GaZn<sub>3</sub>Pd<sub>2</sub>Sc<sub>3</sub> (space group P-6, no. 174) was studied in MACE-MPA-0 (machine-learned potential), where its lowest optical phonon at the zone centre (negative if imaginary) equals 86.87 cm⁻¹. Within MACE-MPA-0 (machine-learned potential), MgCdZn2O4 (space group I-42m) is found to have a lowest optical phonon at the zone centre (negative if imaginary) of 104.8 cm⁻¹. Within PET-OMat-S (machine-learned potential), Fe3PdNi12 (space group P4/mmm) is found to have a lowest optical phonon at the zone centre (negative if imaginary) of 83.36 cm⁻¹. Cr3Sn (space group Pm-3n) was studied in BEEF-vdW, where its lowest optical phonon at the zone centre (negative if imaginary) equals 90.30 cm⁻¹. Within MACE-MPA-0+D3(BJ) (machine-learned potential), SrMnSeO6 (space group P312) is found to have a lowest optical phonon at the zone centre (negative if imaginary) of 122.3 cm⁻¹. MgInLaTeSe<sub>2</sub> (space group Pm, no. 6) was studied in PET-OMAD-S (machine-learned potential), where its lowest optical phonon at the zone centre (negative if imaginary) equals 24.70 cm⁻¹. C<sub>10</sub>H<sub>4</sub>Br<sub>2</sub>N<sub>4</sub>S<sub>4</sub> (space group P2<sub>1</sub>/c, no. 14) (at 2 GPa) was studied in rVV10, where its lowest optical phonon at the zone centre (negative if imaginary) equals 37.20 cm⁻¹. Within rev-vdW-DF2, SiH<sub>8</sub> (space group I-4m2, no. 119) (at 2 GPa) is found to have a lowest optical phonon at the zone centre (negative if imaginary) of 87.00 cm⁻¹. InTi<sub>4</sub>C<sub>2</sub>O (space group P-6m2, no. 187) was studied in HSE06, where its lowest optical phonon at the zone centre (negative if imaginary) equals 85.01 cm⁻¹. Within PBEsol+D3(BJ), carbon disulphide (space group Pnma, no. 62) (at 2 GPa) is found to have a lowest optical phonon at the zone centre (negative if imaginary) of 36.25 cm⁻¹. C<sub>10</sub>H<sub>12</sub>Br<sub>2</sub>CuN<sub>4</sub>O<sub>2</sub> (space group P-1, no. 2) (at 4 GPa) was studied in PET-OMat-S+D3(BJ) (machine-learned potential), where its lowest optical phonon at the zone centre (negative if imaginary) equals 51.39 cm⁻¹. Within MACE-MPA-0 (machine-learned potential), Al<sub>3</sub>Cr<sub>4</sub>Nb (space group P4/mmm, no. 123) is found to have a lowest optical phonon at the zone centre (negative if imaginary) of 107.7 cm⁻¹.